Calculated properties

| Formula | Space group | System | Functional | Remark | Result |
|---|---|---|---|---|---|
| In4TeSe2S | Cm, monoclinic | -3% biaxial strain in the (100) plane | r2SCAN+D3(BJ) | without LO-TO splitting | highest optical phonon frequency at Γ 286 cm-1 |
| SnGeSb2S5 | R3m | - | rVV10 | - | mean atomic volume 25.1 Å³ per atom |
| BaSrMg3O5 | Imm2, orthorhombic | - | r²SCAN | - | hole eff. mass (directional harmonic avg.) 0.893 m_0; maximum zone-centre vibrational frequency of the computational cell 614.8 cm-1 |
| Fe2AlSi | P4/mmm, tetragonal | -2.4% biaxial strain in the (100) plane | LDA | without LO-TO splitting | highest optical phonon frequency at Γ 435 cm-1 |
| AgBr3 | R-3m, rhombohedral | - | LDA | doubtful: it relaxed to a cell whose proportions differ from the given one's by over 8% | mean atomic volume 28.4 Å³ per atom |
| TaNbV3 | Cm, monoclinic | at 3 GPa | SevenNet-0 (machine-learned potential) | - | lowest optical phonon frequency at Γ (imaginary shown as negative) 93.66 cm-1 |
| 3R-NbS2 | R3m | - | GFN1-xTB (tight binding) | doubtful: it relaxed to a cell whose proportions differ from the given one's by over 8% | D(E) averaged from about 0.4 eV below to about 0.4 eV above E_F 0.992 states/eV per atom; maximum zone-centre vibrational frequency of the computational cell 341.4 cm-1 |
| ZnCdSSe | Cm | at 0.5 GPa | Stillinger-Weber (force field) | - | mean atomic volume 23.6 Å³ per atom |
| TiMoS3Se | Cm, monoclinic | - | optB88-vdW | - | D(E) averaged from about 0.2 eV below to about 0.2 eV above E_F 0.590 states/eV per atom |
| BaSb2B2O7 | R32 | - | r²SCAN | - | compression modulus 83 GPa |
| L12 TiPd3 | - | -1% biaxial strain in the (001) plane | MEAM (force field) | - | lowest optical phonon frequency at Γ (imaginary shown as negative) 131.0 cm-1 |
| BaZnGa3 | I4mm, tetragonal | - | HISS | - | D(E) averaged from about 0.2 eV below to about 0.2 eV above E_F 0.286 states/eV per atom |